Calculated properties

compound	space group	case	method	remark	result
gaseous ClF3	-	name: chlorine trifluoride	G0W0@ωB97X-D3(BJ)//ωB97X-D3(BJ)	-	binding energy of occupied level 1 counted down from the HOMO, degenerate levels counted once 12.9 eV; binding energy of occupied level 2 counted down from the HOMO, degenerate levels counted once 14.1 eV; binding energy of occupied level 3 counted down from the HOMO, degenerate levels counted once 15.0 eV; binding energy of occupied level 4 counted down from the HOMO, degenerate levels counted once 15.6 eV; binding energy of occupied level 5 counted down from the HOMO, degenerate levels counted once 16.4 eV; binding energy of occupied level 6 counted down from the HOMO, degenerate levels counted once 17.7 eV
the gas-phase dissociative ionization e⁻ + MoO2H(iPr-amd) → Mo(O)H(iPr-amd) + O⁺ + 2 e⁻	-	iPr-amd: N,N'-diisopropylacetamidinato	PBE0-D3(BJ)//ωB97X-D3(BJ)	not checked against measurements; a ground state's spin is unsure	0 K thermochemical limit for the reaction 19.96 eV
lateral Zn diffusion within the coincidence-lattice interface of Rh(111) on N-terminated TiN(111)	-	domain-matched at 16:13 surface unit cells, 13.9° twist, TiN carrying strains of -0.4% and -0.4%	DFT (PBEsol)	the same calculation in r2SCAN missed its lab check; an idealized interface	Zn_Rh–V_Rh pair migration barrier along [-101] 1.95 eV; Zn_Rh–V_Rh pair migration barrier along [1-21] 1.95 eV
otherwise H-terminated GaN(0001)	-	reaction NH3(g) + C2H5* → NH2* + C2H6(g) (exchange with a surface group; the molecule's H atom bonds to the surface group's C atom, and the rest of the molecule stays on the surface) at a surface Ga atom, H coverage of 3/4 monolayer, adjacent Ga-H group, surface supercell of 1.05 nm²	transition-state theory on ωB97M-V//r2SCAN+rVV10	not checked against measurements; the barrier may be largely the molecule's release from another site	log₁₀ of the rate of crossing the barrier from the gas, per free site, in s⁻¹, at p = 1 Torr and T = 700 °C 3.2; log₁₀ of the rate of crossing the barrier from the gas, per free site, in s⁻¹, at p = 1 Torr and T = 900 °C 3.1; log₁₀ of the rate of crossing the barrier from the gas, per free site, in s⁻¹, at p = 1 Torr and T = 1100 °C 3.0; log10[k(700 °C)/s⁻¹], starting from the adsorbed state 4.2; log10[k(900 °C)/s⁻¹], starting from the adsorbed state 5.6; log10[k(1100 °C)/s⁻¹], starting from the adsorbed state 6.7
tungsten mononitride (WN)	Pm-3m	Mg impurity, Δμi ≤ 0 and vacancy E_f ≥ 0 as the only bounds on the rich limits, no limits from other compounds	DFT (r2SCAN)	not checked against measurements; this route is in doubt	activation energy for interstitial diffusion at equilibrium under W-rich conditions, referenced to the most stable site 7.66 eV; activation energy for interstitial diffusion at equilibrium under N-rich conditions, referenced to the most stable site 7.66 eV
gas-phase dissociation MgCl(NMe2)⁺ → MgCl + NMe2⁺ (rearranged)	-	-	ωB97M-V//ωB97X-D3(BJ)	not checked against measurements	dissociation energy D_0 1.06 eV
As_Ga near the Al2O3/In0.5Ga0.5As(110) interface	-	9.1 Å into the In0.5Ga0.5As from interface 2, the lower (110) face of In0.5Ga0.5As against Al2O3, at a site bonded to 4 As, Fermi level at the VBM of In0.5Ga0.5As, against grey As and α-Ga	HISS	one site in one model; a hybrid's energy for a metal is a doubtful reference; not checked against measurements	defect formation energy in charge state +2 1.59 eV; defect formation energy in charge state +1 1.91 eV; defect formation energy in charge state 0 2.60 eV
wurtzite zinc(II) oxide	P6_3mc	oxygen-site nitrogen neighboring zinc-site silver (NO–AgZn), charge +1, spin 1/2, about Cs symmetry, nucleus: O with 4 Zn at 1.94 to 1.98 Å, 4.08 Å from the atom with the most spin, mean of 2 alike	r2SCAN on HSE06 geometries	this charge is never the stable one; the ground state is unsure; in a test radical the isotropic part was over 25% off the all-electron value	¹⁷O isotropic hyperfine coupling constant 5.50 MHz; A_dip(¹⁷O) (A∥ = A_iso + 2A_dip) 1.47 MHz